Calculated properties

DFT-HSE06 predicts that the (100) surface of NaCuZrTe3 (space group Pnma) (22.1 Å film) has a theoretical smallest direct gap of 0.584 eV.
DFT-HSE06 gives NaLi2BiBr6 (space group R3) a theoretical widest gap near the Fermi level of 4.192 eV and a theoretical gap between filled and empty levels of 4.192 eV.
DFT-PBEsol gives a neutral Ti-site vacancy (V_Ti) in a sheet of ZrTi2SnSe8 (simulation box of 24 atoms) (remark: doubtful: this method may have relaxed the cell to another structure than the given one) an ionization potential of 5.74 eV.
DFT-r2SCAN predicts that a substitutional Mo impurity at the Nb site (Mo_Nb) in TiNbWAl9 (space group Cm, No. 8) (substituted fraction x = 1/5) has a lattice constant a of 9.254 Å, a lattice constant b of 3.803 Å, a lattice constant c of 11.38 Å, a mean distance from the doped site to its 12 nearest neighbours of 2.792 Å and a change in volume per atom of -0.413 %.